{"formula": "S in place of Al at the Σ = 3 (112) symmetric tilt grain boundary (tilt axis [1-10]) in L1_2 Al3Sc", "case": "replacing the most tightly squeezed aluminum atom, one solute atom for every 1.64 nm²", "xc": "DFT-r2SCAN", "remark": "not checked against measurements", "segregation energy from a substitutional site in bulk Al3Sc (negative if bound) [eV]": -0.53}